Computed values

DFT (PBEsol) predicts that Co2LiPd7V2 in P4/mmm has a shear modulus of 87 GPa and a modulus of elasticity of 225 GPa.
r2SCAN meta-GGA gives Co3In2RhTi2 in P4/nmm a shear modulus of 84 GPa and a modulus of elasticity of 214 GPa.
r2SCAN meta-GGA gives Na4NbB3N6 in Im-3m a shear modulus of 76.7 GPa and a modulus of elasticity of 196 GPa.
r2SCAN+U gives Fe2Ge4HKO12 in C2/m a shear modulus of 60 GPa and a modulus of elasticity of 154 GPa.
r2SCAN+rVV10 gives As5F3 in P-3 a shear modulus of 11 GPa and a modulus of elasticity of 27 GPa.
r2SCAN meta-GGA gives AgAlO2 in C2/m a shear modulus of 26 GPa and a modulus of elasticity of 69 GPa.
r2SCAN+rVV10 predicts that MnS in P-3m1 has a shear modulus of 18 GPa and a modulus of elasticity of 50 GPa.
r2SCAN meta-GGA predicts that Co2FePd in P4/mmm has a shear modulus of 91 GPa and a modulus of elasticity of 235 GPa.
r2SCAN meta-GGA gives Al3MoSi2O10 in Pm a shear modulus of 80 GPa and a modulus of elasticity of 206 GPa.
r2SCAN meta-GGA predicts that In2Zr in I4_1/amd has a shear modulus of 51 GPa and a modulus of elasticity of 128 GPa.
r2SCAN+U gives MgFe4O5 in P-1 a shear modulus of 71 GPa and a modulus of elasticity of 187 GPa.
r2SCAN+U predicts that CoIn2MnO6 in Pm has a shear modulus of 69 GPa and a modulus of elasticity of 185 GPa.
r2SCAN+U gives F6FeMo in P2/c a shear modulus of 28 GPa and a modulus of elasticity of 64 GPa.
r2SCAN+U gives B2CuO4 in R-3 a shear modulus of 115 GPa and a modulus of elasticity of 293 GPa.
r2SCAN meta-GGA gives La3PbRu in Cmcm a shear modulus of 14 GPa and a modulus of elasticity of 39 GPa.
r2SCAN+rVV10 predicts that FeLiSe2 in Cm has a shear modulus of 12 GPa and a modulus of elasticity of 32 GPa.